| Crystal | System | Method | Remark | ¹⁷O NMR quadrupolar coupling parameter C_Q [MHz] |
|---|---|---|---|---|
| low-density a-InGaZnO4 model with ρ = 5.53 g·cm⁻³ | O atom (bonded to 2 Ga and 2 Zn; 3.84 Å from the defect) at an O vacancy (charge +2; the missing O was bonded to 1 In, 2 Ga and 1 Zn; nearest metals Ga at 2.1 Å, Ga at 2.2 Å, In at 2.5 Å, Zn at 2.8 Å and Ga at 3.7 Å) | HSE06 on r2SCAN geometries | such values missed their lab check; a learned potential made the glass | -3.41 |